clean (0001) surface of ruthenium, surface Ru atom (bonded to 9 Ru, and to N of the adsorbate; level with the adsorbate-free surface's top heavy atom; one of 3 alike) beside intact adsorbed benzotriazole, θ = 0.99 nm⁻² / PBEsol ΔSCF on r2SCAN+rVV10 geometries (remark: its lab check passed, but had no case like this) / core-level Ru 3d5/2 binding energy (from the Fermi level, calibrated to one measured line): 279.75 eV / core-level Ru 3d5/2 binding-energy shift (relative to the substrate's own line): -0.24 eV
gas-phase dissociative electron attachment e⁻ + BMeBr2 → BBr2 + CH3⁻ / CCSD(T)//ωB97X-D3(BJ) (remark: not checked against measurements) / thermochemical threshold energy at 0 K: 4.38 eV
(100)-oriented HfF₄ surface, reaction Hf* + 4 F* + Hacac(g) → Hf vacancy + HfF3(acac)(g) + HF(g) at a top Hf atom (originally bonded to 6 F), surface unit cell of 1.52 nm² / ωB97M-V//r2SCAN+rVV10 (remark: r2SCAN+rVV10 missed its lab check on which materials etch) / overall reaction energy per atom removed: 3.31 eV
(NH₂ + H)/AlN(10-10) at full coverage (one NH₂ atop each surface Al, one H atop each surface N), band of the umbrella of CH3 bonded to C (mixed with the wag of CH2 bonded to C and N; 4 modes per cell) at the reacting site after the step N-H* + Hf(NEtMe)4 → N-Hf(NEtMe)3* + HNEtMe, 0.9 nm² supercell / r2SCAN+rVV10 (remark: not checked against measurements; noisy force constants; the product may have lower forms) / infrared intensity (per cell, field normal to the surface): 1.3 km/mol